r2SCAN+rVV10 gives a free-standing (011) slab of polar orthorhombic (Pca21) ZrO2 with 8 cation layers (polar axis along c, under -3% biaxial strain, clean surfaces labeled by the as-cut polarization) (remark: not checked against measurements; the film left that phase as it relaxed, and what it became depends on the search) a slab excess energy over the equally strained bulk, divided by the combined area of both faces of 1.462 J/m2, an energy difference ΔE relative to the undeformed monoclinic (P21/c) bulk crystal of 513.7 meV per cation and a vacuum level of the positively polarized surface relative to the negatively polarized surface of 0.02 eV.

r2SCAN on r2SCAN+rVV10 geometries gives an isolated HfO2(101) slab of 6 cation layers cleaved from the bulk polar orthorhombic Pmn21 phase (indexed on a 3.4 × 5.1 × 3.8 Å cell, with 1 × (OH⁻ added on the positive face and H⁺ added on the negative face) per 26 Å² cell, faces named by its polarization as cut) (remark: not checked against measurements; the film left that phase as it relaxed, and what it became depends on the search) a surface excess energy per unit area relative to the parent crystal and gaseous H2O at 0 K, averaged over both sides of 1.350 J/m2 and a total energy referenced to the bulk monoclinic (P21/c) crystal and isolated H2O molecules at T = 0 K of 492.2 meV per cation.

r2SCAN on r2SCAN+rVV10 geometries gives a free-standing (100) film of 8 cation layers cut from tetragonal (P42/nmc) Hf0.5Zr0.5O2 (indexed on a 3.6 × 3.6 × 5.2 Å cell, Hf and Zr in alternate planes, with 1 × (O replaced by NH) on each face per 37 Å² cell) (remark: not checked against measurements; the film left that phase as it relaxed, and what it became depends on the search) a slab excess energy over the bulk crystal and isolated NH3 and H2O at 0 K, divided by the combined area of both faces of 1.854 J/m2 and an E_rel w.r.t. bulk monoclinic P21/c, NH3(g) and H2O(g) at 0 K of 650.3 meV per cation.